Simulation summary

formula  symmetry  case  method  result  expt.
FeAl₂Ge  Immm, no. 71  -  r2SCAN  volume 16.5 Å³/atom  -
CaMg₃Nb₅  P4mm, no. 99  -  r2SCAN  density 4.88 g/cc; formation energy with respect to competing phases 69 meV per atom; E_coh per atom 4.35 eV per atom; density of states at the Fermi energy 0.94 per eV per atom  -
CaZnSnN2  R3m  -  r2SCAN  net magnetic moment μ 0.00 Bohr magnetons per atom  -
ZnAlGeN₃  I-42d, no. 122  -  r2SCAN  density 5.21 g/cc; formation energy with respect to competing phases 17 meV per atom; E_coh per atom 4.64 eV per atom  -
Nb2SeS2  C2/c  -  r2SCAN+rVV10  volume 19.1 Å³/atom  -
CrFe₂P₃  P2₁/c, no. 14  -  r2SCAN  volume 12.0 Å³/atom  -
GaAlS3  P-3m1  no spin  r2SCAN+rVV10  density 3.48 g/cc; E_coh per atom 4.12 eV per atom; density of states at the Fermi energy 0.117 per eV per atom  -
Na₄MgWO₆  Fdd2, no. 43  -  r2SCAN+rVV10  calculated band-gap energy 3.92 eV  -
Hf₂SiO₆  C2/c, no. 15  -  r2SCAN  formation energy from the elements -3.41 eV per atom  -
Mo₄Si  R32, no. 155  -  r2SCAN  formation energy from the elements -0.23 eV per atom  -
K₂V₂S₅  C2/c, no. 15  -  r2SCAN+rVV10  net magnetic moment μ 0.22 Bohr magnetons per atom  -
CoPd(111) surface  Cmcm, no. 63  -  r2SCAN  surface formation energy 1.73 J/m²  -
CuHgO₂  P2₁/c, no. 14  -  r2SCAN+rVV10  net magnetic moment μ 0.00 Bohr magnetons per atom  -
ZrTiCr₂SnGe  Pmc2₁, no. 26  -  r2SCAN  G 52 GPa; elastic modulus (E) 134 GPa  -
tungsten dinitride  Pn-3m, no. 224  -  r2SCAN  density 8.83 g/cc; E_coh per atom 5.98 eV per atom  WN2 (hexagonal): density 7700 kg/m³
Ti₂MnNi₄Sb₄  I-42m, no. 121  -  r2SCANh  calculated band-gap energy 0.00 eV  -
strontianite (SrCO3)  Pnma  -  r2SCAN, quasi-harmonic to first order  average linear CTE at 300 K (r2SCAN) 18.7 ppm/°C; Grüneisen γ (300 K, r²SCAN) 1.61; isochoric temperature derivative of pressure at 300 K from r2SCAN 3.36 MPa/K; r2SCAN lattice thermal expansion coefficient (1/a)(da/dT) at 300 K 36.7 ppm/°C; r2SCAN b-axis CTE at 300 K 10.1 ppm/°C; thermal expansion coefficient along the c axis at 300 K calculated with r2SCAN 9.4 ppm/°C  -
thorium monocarbide(021) surface  Cmcm, no. 63  -  r2SCAN  electron work function 2.93 eV  -
FeCoAs  P-62m  -  r2SCAN  G 74 GPa; elastic modulus (E) 193 GPa  -
Mn₂Al₃  I4/mmm, no. 139  -  r2SCAN+rVV10  volume 14.1 Å³/atom  -
AlB₄O₇(OH)  Pmmn, no. 59  -  r2SCAN  calculated band-gap energy 6.31 eV  -
Ni₆Co₂Mn₆MoO₂₄  P-3, no. 147  -  HSE06  calculated band-gap energy 2.42 eV  -
GaTi₂SiN₅  P-1, no. 2  spin-paired calculation  r2SCAN  calculated band-gap energy 0.00 eV  -
RuIr₁₁  P-3m1, no. 164  -  r2SCAN  bulk modulus K 378 GPa  -